DFT results

- GaAlAsSb (Pm), neutral As vacancy (site 2 of 2), 32-atom cell, from the pure elements: PBE+D3(BJ) (remark: doubtful: it includes the strain energy of another functional's geometry) defect formation energy 3.12 eV
- AgAlTe2 (R-3m), neutral Ag-on-Al antisite, 52-atom cell, from the pure elements: r²SCAN defect formation energy 1.03 eV
- TiNbB₄ (P6/mmm, No. 191), neutral Cᵢ center, 24-atom cell, from the pure elements: MACE-MPA-0 (machine-learned potential) defect formation energy 4.87 eV
- Co₃Ni₃P₄ (Pmm2, No. 25), neutral V_P center (next to 4 Co and 3 Ni), 30-atom cell, from the pure elements: r²SCAN defect formation energy 2.18 eV
- HfSnGe₂O₈ (C2, No. 5), neutral Hf_Ge center (site 1 of 2), 24-atom cell, from the pure elements: r²SCAN (remark: doubtful) defect formation energy -5.55 eV
- LaY₃N₄ (Cmmm, No. 65), neutral Yᵢ center, 32-atom cell, from the pure elements: GGA-PBEsol defect formation energy 4.62 eV
- Zn5S3Se2 (Cm), neutral S vacancy (site 2 of 3), 30-atom cell, from the pure elements: PET-OMAD-S (machine-learned potential) defect formation energy 3.74 eV
- Al6P2AsSb3 (Pmm2), neutral Al vacancy (site 6 of 6), 48-atom cell, from the pure elements: PW91 (remark: doubtful: it includes the strain energy of another functional's geometry) defect formation energy 2.85 eV
- Te (tellurium) (C2, No. 5), neutral V_Te center (site 1 of 2), under -2% of biaxial strain in the (11-20) plane, 24-atom cell, from the pure elements: PBE+D3(BJ) defect formation energy 0.82 eV
- YNbO₄ (yttrium niobate) (P2₁, No. 4), neutral Yᵢ center, 24-atom cell, from the pure elements: GGA-PBE defect formation energy 2.50 eV
- InAl₂PAs₂ (Imm2, No. 44), neutral Al_As center (next to 4 Al), 30-atom cell, from the pure elements: SevenNet-0 (machine-learned potential) defect formation energy 2.35 eV
- γ-MgH2 (Pbcn), neutral Mg vacancy, 24-atom cell, H-rich: revTPSS (remark: doubtful: it includes the strain energy of another functional's geometry) defect formation energy 2.22 eV